Computed values

formula; symmetry; system; theory; remark; result
ordered Cd0.5Hg0.5S0.5Se0.5; P3m1; -; PET-OMat-S (machine-learned potential); without LO-TO splitting; top optical phonon 241 cm⁻¹
SrMnWO6; P312; -; MACE-MPA-0 (machine-learned potential); without LO-TO splitting; top optical phonon 737 cm⁻¹
LiAg2VS3Se; Cm; -; r²SCAN; -; lowest optical phonon at the zone centre (negative if imaginary) 40.76 cm⁻¹
Fe3Sn2Ge; P6/mmm; spins up-up-down; PBEsol; -; mean distance to the nearest neighbour 2.556 Å
Ru3Pd3Al5Sn; Cmm2; -; r²SCAN; -; longest distance from Al to its first shell of neighbours 3.214 Å
TiSnS2Se2; Cm; -; r2SCAN+D3(BJ); -; energy of formation -0.9 eV per atom
AuCuFe2O4; P-6m2; +2.4% biaxial strain in the (0001) plane; SCAN+rVV10; -; net moment 1.2 μB per atom
SrBi2S4; R-3m; -; r2SCAN+D3(BJ); -; "density 5.684 g/cm³; mean distance to the nearest neighbour 2.826 Å; lattice constant a 4.089 Å; lattice constant c 38.37 Å; mean distance from the Sr site to its 6 nearest neighbours 2.950 Å"